At the LDA level, ZrCuAg2 [I4/mmm] shows a volume of 16 Å³/atom.
According to r2SCAN, SnSi₄C₅ [I4̄, No. 82] (remark: without LO-TO splitting) has a highest zone-center phonon frequency of 829 cm-1.